| crystal | symmetry | case | measured | method | remark | result |
|---|---|---|---|---|---|---|
| TiO2-II | Pbcn | - | TiO2 (rutile, P42/mnm): formation enthalpy = -944.75 kJ/mol, or -3.2639 eV/atom (298 K, internally consistent dataset, optimised value) | LAK | doubtful: it includes the strain energy of another functional's geometry | heat of formation -3.41 eV/atom |
| V3C2F | P-4m2 | under biaxial strain of -1.2% in the (001) plane | - | DFT (PBE) | - | computed bandgap 0.00 eV |
| Hf3ZrO8 | Amm2 | +3% uniaxial strain along [001], other dimensions held | - | DFT (PBEsol) | - | static ε_r 120.3 |
| bismuth monoiodide | P6_3/mmc | - | - | r2SCAN+D3(BJ) | - | density ρ 6.054 g/cm3; average nearest-neighbor distance 3.220 angstrom; unit-cell edge length a 5.748 angstrom; length of lattice vector c 6.440 angstrom; smallest separation between any bismuth atom and another atom 3.220 angstrom |